Computed values

r2SCAN gives orthorhombic GaSi3P (Pmn21, #31) a highest hole effective mass in any crystal direction of 0.47 m_0, a vertical energy spacing from the valence band edge to the next band below of 0.00 eV and a mean effective mass m* of the heavier charge carrier of 0.43 m_0.

r2SCAN gives tetragonal Ta5As4 (I4/m, #87) a ρ(300 K) of 48 micro-ohm cm.

r2SCAN+rVV10 predicts that tetragonal LaTeCl (P4/nmm, #129) has a ρ of 5.89 g/cm^3, a decomposition energy (negative if stable) of -24 meV atom⁻¹ and an E_coh of 5.05 eV per atom.

PBEsol gives RuB (P-6m2) an e-ph-limited resistivity at 300 K, minimised over current direction of 4.76 micro-ohm cm, an electrical resistivity anisotropy ratio (max/min) of 3.65, a Ziman resistivity ρe-ph at T = 77 K of 0.41 micro-ohm cm, a phonon-limited (1/ρ)(dρ/dT) at T = 300 K of 0.443 % per K, a τ_Drude(300 K) of 22.5 fs and a Drude plasma frequency ωp from PBEsol of 5.89 eV.

r2SCAN predicts that monoclinic La2C2I (C2/c, #15) has a mean atomic volume of 24 Å^3/atom.

r2SCAN+rVV10 gives tetragonal KNa2AgBr4 (P4/mmm, #123) a mean atomic volume of 27 Å^3/atom.

r2SCAN+rVV10 gives monoclinic HgCdP4 (Pc, #7) (remark: without LO-TO splitting) a highest optical phonon frequency at Γ of 468 cm⁻¹.

r2SCAN, harmonic predicts that tetragonal Li6Ba (P4/mmm, #123) (element: Ba) has a minimum optical phonon frequency at q = 0 (r2SCAN, imaginary given as negative) of 26 cm⁻¹, a highest zone-centre mode frequency from r²SCAN, neglecting LO–TO splitting of 356 cm⁻¹, a min. cell-doubling phonon freq. (r2SCAN, imaginary as negative) of -90 cm⁻¹, a max. imag. phonon freq. (r2SCAN, listed as negative, 0 if none) of -90 cm⁻¹ and a highest lattice vibrational frequency from the r2SCAN meta-GGA of 356 cm⁻¹.

r2SCAN+U predicts that orthorhombic LiMnCrO4 (Imma, #74) has a magnetic moment of 0.0 μB/atom.

anisotropic Eliashberg theory in PBEsol gives cubic Zr6PdAl (Pm-3, #200) an anisotropic Eliashberg Tc of 4.8 K.

r2SCAN+D4 predicts that rhombohedral Y2CI2 (R-3m, #166) has a mean atomic volume of 27 Å^3/atom.

r2SCAN+rVV10 gives orthorhombic RbSn2F5 (Imm2, #44) (gap: G0W0, wavelength: 240, thickness: 500) a theoretical Kane parameter Ep for the transition across the lowest direct bandgap of 3.62 eV.

r2SCAN predicts that Ho6BiSbO6 (Cm) (remark: 4f moments left out) has a magnetic moment of 0.0 μB/atom.

r2SCAN gives LiY2AgO4 (C2) a mean atomic volume of 14 Å^3/atom.

r2SCAN gives orthorhombic niobyl phosphate (Pnma, #62) an ε∞ of 3.83, a lowest optical phonon frequency of -49 cm⁻¹, a highest optical phonon frequency for q → 0 including the nonanalytic term of 1238 cm⁻¹, a largest principal refractive index of 2.02 and a maximum principal-axis Born charge Z* for Nb of 9.21 e.

strained cells' levels (r2SCAN, without spin-orbit coupling) predicts that cubic Ag3TaTe4 (P-43m, #215) (temperature: 300, bands: hse06, carriers: electrons, doping: 19) has a deformation potential Ξ of the conduction band of 2.2 eV.